With PBEsol on rescaled r2SCAN geometries, we obtain for a free-standing (100) nanofilm (thickness 0.63 nm) of molybdenum (Mo) [Im-3m] (4 layers of atoms, upper face decorated with ordered hydrogen adatoms at an areal density of 10.1 nm⁻²) (remark: not checked against measurements) an adsorption energy per H atom (against ½ H2, negative if bound, without zero-point energy) of -0.73 eV.

With PBEsol on rescaled r2SCAN geometries, we obtain for a free-standing (001) nanofilm (thickness 1.7 nm) of titanium disilicide (TiSi2) [Fddd] (a < b < c, 8 atomic layers thick, ordered H adlayer on the top surface at 5.1 atoms/nm²) (remark: not checked against measurements) an adsorption energy per H atom (against ½ H2, negative if bound, without zero-point energy) of -0.24 eV.

With PBEsol on rescaled r2SCAN geometries, we obtain for a free-standing (001) nanofilm (thickness 0.78 nm) of molybdenum disilicide (MoSi2) [I4/mmm] (6 atomic layers, Si termination top and bottom, bulk-truncated d_12(Si–Mo) = 1.29 Å, ordered H adatoms (9.7 nm⁻²) on the top face only) (remark: not checked against measurements) an adsorption energy per H atom (against ½ H2, negative if bound, without zero-point energy) of -0.57 eV.